Computed values

According to HSE06, the point defect Cᵢ in monoclinic zirconium oxide in #14 (charge -1, spin 1/2, about C1 symmetry, nucleus: O with 3 Zr at 2.04 to 2.16 Å, 2.67 Å from the atom with the most spin) (remark: this charge is never the stable one) has a PAW-sphere p spin population of the atom of 0.024 electrons.